{"formula": "nickel monosilicide (NiSi)", "sg": "No. 62", "case": "randomly distributed substitutional Pd on Ni sites, Ni-site fraction 24%, overall site fraction 12.0/100", "xc": "DFT-PBEsol", "density [g/cm³]": 6.51, "volume change from the perfect crystal with as many sites (uncertain by 0.5 points or more) [%]": 5.8}
{"formula": "monoclinic (P21/c) Hf0.5Zr0.5O2 with Ti on 12.5% of the cation sites", "case": "clamped to the polar phase's (111) plane at -2% biaxial strain, in its own lowest orientation, one quasi-random Hf14Zr14Ti4O64 cell", "xc": "r2SCAN+rVV10", "remark": "the monoclinic phase is strongly distorted", "density [g/cm³]": 7.636, "effective polar phonon frequency [cm-1]": 296}
{"formula": "solid Ho(bipy)(hfac)3", "case": "P21/c molecular crystal, primitive cell of 8 formula units, disorder represented by an ordered model", "xc": "rev-vdW-DF2", "density [g/cm³]": 2.093, "lattice constant along the unique axis [Å]": 18.815}
{"formula": "solid La(C9H19N2)(C5Me5)2 (C9H19N2 has SMILES CCC(=NC(C)C)[N-]C(C)C)", "case": "hypothetical molecular crystal built by substitution into the Y analogue's structure, P21/c, 4 f.u. per primitive cell", "xc": "rev-vdW-DF2", "density [g/cm³]": 1.321, "lattice constant along the unique axis [Å]": 26.216}
{"formula": "monoclinic-phase ZrO₂ (P21/c) with 1.56% of anion sites occupied by N and 1.56% by Cl", "case": "variable-cell relaxation to zero stress, Zr₃₂O₆₂NCl supercell", "xc": "r2SCAN+rVV10", "density [g/cm³]": 5.835, "effective polar phonon frequency [cm-1]": 344}
{"formula": "copper (Cu)", "sg": "No. 225", "case": "randomly distributed substitutional Mo on Cu sites, 12.0 defects per 100 lattice sites, initialized ferromagnetically", "xc": "DFT-PBEsol", "remark": "relaxed without spin", "density [g/cm³]": 9.42, "volume change from the perfect crystal with as many sites (uncertain by 0.5 points or more) [%]": 5.5}
{"formula": "scandium trialuminide (Al₃Sc)", "sg": "No. 221", "case": "randomly distributed substitutional Nb on Sc sites, Sc-site fraction 12%, overall site fraction 2.9/100", "xc": "DFT-PBEsol", "density [g/cm³]": 3.26, "volume change from the perfect crystal with as many sites (uncertain by 0.5 points or more) [%]": -1.3}
{"formula": "solid Rh(C10H16)(C5Me5) (C10H16 has SMILES CC1=C(C)C(C)C(C)=C1C)", "case": "Pbca molecular crystal, 8 f.u. per primitive cell", "xc": "rev-vdW-DF2", "density [g/cm³]": 1.363, "shortest lattice constant [Å]": 10.516, "middle lattice constant [Å]": 14.864, "longest lattice constant [Å]": 23.340}
{"formula": "solid Ca(C11H21N2)2 (C11H21N2 has SMILES CC(=CC(C)=NC(C)C)[N-]C(C)C)", "case": "molecular solid, C2/c, 6 f.u. per primitive cell", "xc": "rev-vdW-DF2", "density [g/cm³]": 1.132, "lattice constant along the unique axis [Å]": 8.996}
{"formula": "NiAl", "sg": "Pm-3m", "case": "randomly placed Ta atoms on Al sites, 11.8 per 100 lattice sites, or 24% of the Al sites, begun with parallel moments", "xc": "DFT-PBEsol", "density [g/cm³]": 8.18, "volume change from the perfect crystal with as many sites (uncertain by 0.5 points or more) [%]": 6.0}
{"formula": "solid phase of CdI₂", "case": "structure: layered, space group: P3m1, formula units per primitive cell: 10", "xc": "rev-vdW-DF2", "density [g/cm³]": 5.591, "lattice constant a [Å]": 4.287, "lattice constant c [Å]": 68.347}
{"formula": "polar Pca2₁ phase of Hf₀.₅Zr₀.₅O₂ with 6.25 cat.% La and Cl on 3.12% of anion sites", "case": "σ = 0, single SQS configuration, Hf₁₅Zr₁₅La₂O₆₂Cl₂", "xc": "r2SCAN+rVV10", "density [g/cm³]": 8.045, "effective polar phonon frequency [cm-1]": 292}
{"formula": "solid Fe(C9H14P)(C5H5) (C9H14P has SMILES CC(C)(C)[PH+]=C1C=CC=C1)", "case": "molecular solid, space group P212121, 4 formula units in the primitive cell", "xc": "rev-vdW-DF2", "density [g/cm³]": 1.421, "shortest lattice constant [Å]": 5.805, "middle lattice constant [Å]": 9.859, "longest lattice constant [Å]": 22.389, "lowest optical phonon wavenumber at Γ [cm-1]": 21}
{"formula": "ZrO₂ in the tetragonal P42/nmc phase with 6.25% calcium and 12.5% tantalum substitution on the cation sublattice", "case": "σ = 0, single SQS configuration, Zr₂₆Ta₄Ca₂O₆₄", "xc": "r2SCAN+rVV10", "density [g/cm³]": 6.476}